First-principles data

PbGaF5 (I4/m) by r2SCAN shifted to the HSE06 gap -> refractive index at long wavelengths 1.64, electronic permittivity 2.69, refractive index at 589 nm 1.66, birefringence at long wavelengths 0.012, birefringence at 589 nm 0.012, Abbe number 50
K₂USe₃ (C2/m, monoclinic) by r2SCAN+rVV10 -> mean Bader charge (K) 0.80 e, mean Bader charge (U) 1.98 e, mean Bader charge (Se) -1.19 e
Cu₂CdGeSeS₃ (Cm, monoclinic) by r2SCAN -> elastic constant (C11) 127 GPa, elastic constant (C12) 40.2 GPa, elastic constant (C13) 60.1 GPa, elastic constant (C22) 121 GPa, elastic constant (C23) 62.1 GPa, elastic constant (C33) 91.4 GPa
LiCa₂Zn₂P₃ (P6₃/mmc, hexagonal) by r2SCAN -> volume 19.1 Å³ per atom
Ca2PdNbO6 (P21/m) by r2SCAN -> electrons per atom (filled shells, Pd 4d) 8.2, band centre from the valence band top (filled shells, Pd 4d) -3.45 eV, electrons per atom (filled shells, Nb 4d) 2.6, band centre from the valence band top (filled shells, Nb 4d) -5.02 eV, electrons per atom (filled shells, O 2p) 5.0, band centre from the valence band top (filled shells, O 2p) -3.51 eV
SrRhAtO₆ (P312, trigonal) by r2SCAN -> mean Bader basin volume (Sr) 17.7 Å³, mean Bader basin volume (Rh) 11.0 Å³, mean Bader basin volume (At) 13.0 Å³, mean Bader basin volume (O) 15.3 Å³
LaIrSn (Pnma, orthorhombic) by r2SCAN -> nearest neighbours (Ir–Sn) 2.76 Å, nearest neighbours (La–Ir) 2.93 Å
Hf₂NiCu₃In₂ (P3m1, trigonal) by r2SCAN -> states at the Fermi level 0.34 per eV per atom